First-principles data

Within PBEsol on r²SCAN geometries, one impact of a neutral 25 eV Xe atom on Mo(110), with half a layer of O in threefold hollows (2×1) (incident along the normal, on a line that passes 0.97 Å from Mo 0.1 Å below the top and 1.70 Å from Mo at the top, slab at 0 K) (remark: not checked against measurements; one trajectory, not a mean) is found to have a lasting energy change (of the relaxed slab and whatever left it, at rest, over the untouched slab and the free projectile) of 0.51 eV. One impact of a neutral 50 eV Xe atom on fluorinated monoclinic HfO2(-111) with 18.3 × 10¹⁴ F atoms/cm² (impinging along the normal, aimed 0.1 Å from the highest Hf, with the line 0.54 Å from an F atom 1.8 Å over the top and 0.10 Å from an Hf atom in the top level, surface at 0 K) was studied in r²SCAN+rVV10 on r²SCAN geometries (remark: not checked against measurements; a longer run might end differently; one trajectory, not a mean; too near zero to tell its sign), where its lasting energy change (of the relaxed slab and whatever left it, at rest, over the untouched slab and the free projectile) equals 1.59 eV. One impact of a neutral 15 eV Ar atom on bare Si0.5Ge0.5(100)-p(2×2) with asymmetric dimers (perpendicular impact, aimed 0.80 Å laterally from a surface Ge atom at the very top and 1.81 Å from a deeper Ge atom 1.5 Å beneath the top, 0 K slab) was studied in r²SCAN+rVV10 on r²SCAN geometries (remark: not checked against measurements; one trajectory, not a mean), where its lasting energy change (of the relaxed slab and whatever left it, at rest, over the untouched slab and the free projectile) equals 0.34 eV. Within DFT-r2SCAN, one impact of a neutral 25 eV Ar atom on non-crystalline SiO2 with F, in reconstructed form (normal incidence, aim point 0.1 Å from the highest-lying Si, line–atom distances 0.89 Å (F, 0.8 Å above top) and 0.10 Å (Si, 0.4 Å below top), 0 K slab) (remark: not checked against measurements; one trajectory, not a mean; a learned potential made the glass) is found to have a lasting energy change (of the relaxed slab and whatever left it, at rest, over the untouched slab and the free projectile) of 3.40 eV.